Formula; Space group; Functional; Result; experiment
orthorhombic HfTaAs; Pnma; r2SCAN, for its lowest face; "surface energy γ 1.78 J m⁻²; Φ 4.02 eV"; -
ilmenite-type CuVO3; R-3; r2SCAN+U, for its lowest face; "surface energy γ 0.50 J m⁻²; surface IP 5.26 eV"; -
tetragonal Li2Rh2C; P4/mmm; r2SCAN+rVV10, for its lowest face; "surface energy γ 1.04 J m⁻²; Φ 2.02 eV"; -
tetragonal TmZr2Pd9; P4/mmm; r2SCAN, for its lowest face; "surface energy γ 1.79 J m⁻²; Φ 4.22 eV"; -
AuGa2; Fm-3m; r2SCAN, for its lowest face; "surface energy γ 0.75 J m⁻²; Φ 4.37 eV"; -
trigonal niobium hemicarbide (Nb2C); P-3m1; r2SCAN, for its lowest face; "surface energy γ 2.46 J m⁻²; Φ 4.33 eV"; -
chalcopyrite CdSnP2; I-42d; r2SCAN+rVV10, for its lowest face; "surface energy γ 0.83 J m⁻²; surface IP 5.49 eV"; -
melilite-type Sr2ZnGe2O7; -; r2SCAN, for its lowest face; "surface energy γ 0.89 J m⁻²; surface IP 5.76 eV"; -
trigonal Ta2W3Mo4; P-3m1; r2SCAN, for its lowest face; "surface energy γ 3.20 J m⁻²; Φ 4.66 eV"; -
rock salt zirconium(III) nitride; Fm-3m; PBEsol, for its lowest face; "surface energy γ 1.63 J m⁻²; Φ 2.33 eV"; work function = 3.9 eV
orthorhombic Sc5Ga2O2; Imma; r2SCAN, for its lowest face; "surface energy γ 0.99 J m⁻²; Φ 3.12 eV"; -
monoclinic TiV2C3; C2/m; r2SCAN, for its lowest face; "surface energy γ 1.47 J m⁻²; Φ 4.03 eV"; -
tetragonal Zr2Sb; I4/mmm; r2SCAN, for its lowest face; "surface energy γ 1.28 J m⁻²; Φ 3.81 eV"; -
hexagonal Th5Ge3; P6_3/mcm; r2SCAN, for its lowest face; "surface energy γ 1.19 J m⁻²; Φ 3.16 eV"; -
cubic lanthanum aluminum oxide; -; r2SCAN, for its lowest face; "surface energy γ 1.63 J m⁻²; surface IP 6.50 eV"; -
orthorhombic Nb2PdSn; Immm; r2SCAN, for its lowest face; "surface energy γ 1.62 J m⁻²; Φ 4.30 eV"; -
hexagonal titanium diboride; -; r2SCAN, for its lowest face; "surface energy γ 3.24 J m⁻²; Φ 4.52 eV"; work function = 4.1 eV (298 K)
tetragonal CaLa5S8; I-4; r2SCAN+rVV10, for its lowest face; "surface energy γ 0.87 J m⁻²; Φ 2.46 eV"; -
monoclinic Zr2AlGe; P2_1/m; r2SCAN, for its lowest face; "surface energy γ 1.66 J m⁻²; Φ 4.26 eV"; -
orthorhombic WFe2B4; Immm; r2SCAN, for its lowest face; "surface energy γ 1.96 J m⁻²; Φ 4.81 eV"; -
rhombohedral YTaC2; R-3m; r2SCAN, for its lowest face; "surface energy γ 1.31 J m⁻²; Φ 3.70 eV"; -
cubic tristrontium dinitride (Sr3N2); Ia-3; r2SCAN+rVV10, for its lowest face; "surface energy γ 0.68 J m⁻²; surface IP 2.27 eV"; -
tetragonal Mn5SiB2; I4/mcm; r2SCAN, for its lowest face; "surface energy γ 2.12 J m⁻²; Φ 4.60 eV"; -
tetragonal YZr4N5; I4/m; r2SCAN, for its lowest face; "surface energy γ 1.45 J m⁻²; Φ 1.91 eV"; -
Fe2Co2Al7; I4/mmm; r2SCAN, for its lowest face; "surface energy γ 1.58 J m⁻²; Φ 2.81 eV"; -
tetragonal Ba2Nb5O9; P4/mmm; r2SCAN, for its lowest face; surface energy γ 1.11 J m⁻²; -
FeB-type YPt; -; r2SCAN, for its lowest face; "surface energy γ 1.15 J m⁻²; Φ 3.39 eV"; -
B3 beryllium monosulfide; -; r2SCAN, for its lowest face; "surface energy γ 0.70 J m⁻²; surface IP 6.76 eV"; -
monoclinic Dy2NiSi2; C2/m; r2SCAN+rVV10, for its lowest face; "surface energy γ 1.21 J m⁻²; Φ 2.85 eV"; -
Sc5Ge2Se2; Cmce; r2SCAN+rVV10, for its lowest face; "surface energy γ 0.74 J m⁻²; Φ 3.56 eV"; -
tetragonal ScTaGe; P4/nmm; r2SCAN+rVV10, for its lowest face; "surface energy γ 1.31 J m⁻²; Φ 2.69 eV"; -
rhombohedral CaNbN2; R-3m; r2SCAN, for its lowest face; "surface energy γ 0.88 J m⁻²; Φ 2.13 eV"; -